| compound | case | method | remark | result |
|---|---|---|---|---|
| m-hafnium oxide | iridium atom occupying a hafnium lattice site (Ir_Hf), charge -3, atom: O with 2 Hf at 1.98 to 2.10 Å and 1 Ir at 2.01 Å, 2.0 Å from the defect | r²SCAN ΔSCF | such values missed their lab check | ΔE_B(O 1s) relative to the same site in the perfect lattice -0.68 eV; O 1s core-level shift with respect to the site-averaged pristine bulk value -0.93 eV; initial-state O 1s binding-energy shift with respect to the corresponding site in the pristine crystal -0.48 eV; final-state contribution to the O 1s core-level shift relative to the same site in the perfect crystal -0.20 eV |
| TiF4 adsorbate on the (0001) surface of α-quartz SiO2 with a geminal silanol coverage of 9.7 per nm² | coverage 0.70 per nm², intact | r²SCAN+rVV10 | - | energy cost of deforming the surface to its adsorbed geometry 0.79 eV; deformation energy of the adsorbate 0.90 eV; E_int between the deformed adsorbate and surface -2.61 eV; nonlocal vdW term of the adsorption energy -0.26 eV; ΔZPE of adsorption 0.03 eV; maximum adsorbate vibrational wavenumber (harmonic approximation) 751 cm-1 |
| a 3-layer stack of WS2 in AbA BcB AbA stacking | sites lettered from the bottom, anions in capitals, doped by two symmetric gates, carriers at 300 K, atoms held fixed | rev-vdW-DF2 | not checked against measurements | carrier density in layer 1 from the bottom normalized to the total of 1×10¹³ electrons/cm² 0.32; carrier density in layer 2 from the bottom normalized to the total of 1×10¹³ electrons/cm² 0.36; carrier density in layer 3 from the bottom normalized to the total of 1×10¹³ electrons/cm² 0.32; carrier density in layer 1 from the bottom normalized to the total of 3×10¹³ electrons/cm² 0.34; carrier density in layer 2 from the bottom normalized to the total of 3×10¹³ electrons/cm² 0.32; carrier density in layer 3 from the bottom normalized to the total of 3×10¹³ electrons/cm² 0.34 |
| dissociative attachment process e + SiClBrI2 → I⁻ + SiClBrI in the gas phase | - | r²SCAN-D4//ωB97X-D3(BJ) | not checked against measurements | 0 K thermochemical threshold energy -0.20 eV |
| AlN (aluminum nitride) | oxygen–gallium defect pair (O_N–Ga_Al), charge -1, atom: O with 3 Al at 1.76 to 1.83 Å, part of the defect | PBEsol ΔSCF on r²SCAN geometries | such values missed their lab check | O 1s binding energy minus that of oxygen substituting for nitrogen in charge state +1 -3.08 eV |
| reaction of HCl with Al(OH)2(H2O)–OAl(OH)2(H2O) (model compound for Al2O3) that cleaves the Al–O linkage in aqueous solution | 3 further explicit waters, etchant at 1 mol/L, its parts already together, a path on which the metal first binds the new group | ωB97M-V/SMD//B3LYP-D4 | this method missed its lab check; the change with temperature is unreliable; the metal has fewer neighbors than in many solids, so may react far more easily than its film; the metal may hold too few waters; ωB97M-V's barriers on metals are below measured ones; forms with a further bridge, which can be much lower, were left out | Gibbs free energy barrier at 80 °C (largest rise from the reactants or any preceding minimum) 62.8 kJ/mol; log10(k_Eyring/s⁻¹) per bond at 80 °C with 1 mol/L pre-associated etchant 3.6 |
| clean RuAl(110) | C atom (in C4H10AlO; bonded to 3 H and Al) of reacted AlMe2(OiPr) (split into C4H10AlO (on Al and Ru) and CH3 (on Ru)), coverage 1.00 per nm² | PBEsol ΔSCF on r²SCAN+rVV10 geometries | not checked against measurements; other products may be lower; the hole is probably overscreened in this small cell | C 1s binding energy plus adsorbate-free surface work function, minus the 1s binding energy of C bonded to 3 H and Al in gaseous dimethylaluminium isopropoxide -1.22 eV |
| *SiBrN(CH3)2 → *N(CH3)2 + *SiBr on the Si-terminated (10-12) facet of NbSi2 | - | r²SCAN+rVV10//rev-vdW-DF2 | not checked against measurements | energy of reaction with all species adsorbed separately -0.42 eV |
| the gas-phase dissociative ionization e⁻ + TiClI → TiCl⁺ + I + 2 e⁻ | - | ωB97M-V//ωB97X-D3(BJ) | not checked against measurements | 0 K thermochemical threshold energy 10.43 eV |
| charge-compensated Al/Ga co-doped polar orthorhombic ZrO2 (Pca2_1) with Al on 3.12% and Ga on 3.12% of cation sites and vacancies on 1.56% of O sites | stress-free, one quasi-random Zr30AlGaO63 cell | GGA-PBEsol | not checked against measurements | tr(ε_∞)/3 5.41 |
| zinc- and silicon-codoped wurtzite AlN, with 8.33% and 8.33% of cation sites occupied, respectively | stress-free, one quasi-random Al40Zn4Si4N48 cell, single domain | r²SCAN | the same calculation in r2SCAN+rVV10 missed its lab check | piezoelectric strain constant d33 4.6 pm/V; piezoelectric strain constant d31 -2.0 pm/V; piezoelectric strain constant d15 -2.5 pm/V; effective piezoelectric coefficient d33,f of a clamped film along c 3.54 pm/V |
| dissociation of adsorbed Ta(NH2)Cl5 to adsorbed TaCl5 and NH2 on N-terminated ε-TaN(10-11) | - | r²SCAN+rVV10//rev-vdW-DF2 | the same calculation in rev-vdW-DF2 missed its lab check; further bonds break past the saddle | forward activation barrier from the adsorbed reactant 0.48 eV |
| wurtzite Al0.67Sc0.33N with Ga on 16.7% of the cation sites | (0001) film at +1% biaxial strain, one quasi-random Al24Sc16Ga8N48 cell, uniform polarization reversal through the layered hexagonal structure | r²SCAN | the same calculation in r2SCAN+rVV10 missed its lab check; real films switch at far lower fields | forward-switching intrinsic E_c, from the steepest gradient of the energy–polarization path 20.5 MV/cm; intrinsic coercive field from max. dE/dP along the path, backward switching 20.5 MV/cm |
| gas-phase ligand exchange Cu(iPr-amd) + BH3 → CuH + BH2N(C(CH3)(NCH(CH3)2))(CH(CH3)2) | iPr-amd: N,N'-diisopropylacetamidinate | PW6B95-D3(BJ)//ωB97X-D3(BJ) | not checked against measurements | 298 K enthalpy of the transition structure for elementary step 2 of 2 on the singlet PES relative to infinitely separated reactants -220.5 kJ/mol |
| gas-phase reaction BiMe2(OiPr) → BiMe2 + OiPr | - | ωB97M-V//PBE0-D3(BJ) | not checked against measurements | bond dissociation enthalpy, ΔH_298 253.4 kJ/mol; G(products) − G(reactants) at 298 K and 1 bar 201 kJ/mol; G(products) − G(reactants) at 500 K and 1 bar 164 kJ/mol; G(products) − G(reactants) at 700 K and 1 bar 127 kJ/mol |
| gaseous HfCp2Br | name: bromobis(cyclopentadienyl)hafnium | binary-encounter-Bethe (BEB) theory on Hartree-Fock orbitals with an ωB97M-V threshold | not checked against measurements; Hartree-Fock's electronic state may differ from DFT's | maximum total electron ionization cross section σ_max 30.0 Å²; electron impact energy at maximum σ_ion 70 eV |